DFT results

When HgCrF6 in R-3 is calculated with r2SCAN+rVV10, the maximum magnetic moment on an individual atom is 1.61 μB, the Js is 0.00 T and the energy of the lowest non-ferromagnetic order relative to the ferromagnetic state is -1 meV per magnetic atom. When NaCaLaSb2 in P21/m is calculated with r²SCAN, the atomic volume is 34.2 A^3/atom.